| Compound | Method | Remark | Result |
|---|---|---|---|
| ScGa3/GaAs(100) Schottky contact | r2SCAN with HSE06 band edges | this method failed its lab check | Schottky barrier Φ_n 0.15 eV; Schottky barrier Φ_p 1.08 eV |
| Cmcm LaRh(010) on I-42d ZnGeAs2(100) | r2SCAN+rVV10 with HSE06 band edges | this method failed a lab check: a barrier's change between two metals on one substrate | Schottky barrier Φ_n 0.32 eV; Schottky barrier Φ_p 0.70 eV |
| I-42d ZnSnAs2(110) on P-4m2 InGaP2(112) [zincblende (110)], fit 3 | r2SCAN+rVV10 with dielectric-dependent hybrid r2SCAN band edges | not checked against measurements | ΔE_v (ZnSnAs2 relative to InGaP2) 0.51 eV; ΔE_c (ZnSnAs2 relative to InGaP2) -0.76 eV |
| F-43m InAs(110) on P4/nmm PrOI(001) | r2SCAN+rVV10 | - | separation work 0.22 J/m2; closest atomic contact across the interface 3.76 angstrom; interfacial dipole energy 0.24 eV |
| film of Sn(100) [I4_1/amd] on AlInP2(100) [P-4m2] [zincblende (110)] | r2SCAN+rVV10 | - | closest atomic contact across the interface 2.64 angstrom; interfacial dipole energy -0.62 eV |
| Rh in the Al matrix (T = 900 K) | DFT-r2SCAN | - | segregation free energy at grain boundaries (ΔF_seg) -0.509 eV; ΔE_seg (deepest site) -0.704 eV; lattice volume expansion per solute atom -6.875 Å^3 |
| film of BiO2(100) [C2/c] on SrCN2(01-12) [R-3m] | r2SCAN+rVV10 | - | separation work 0.53 J/m2; closest atomic contact across the interface 2.52 angstrom; interfacial dipole energy -0.48 eV |
| LaSi2/SiGe(110) Schottky contact | DFT-r2SCAN | - | interfacial energy 0.87 J/m2 |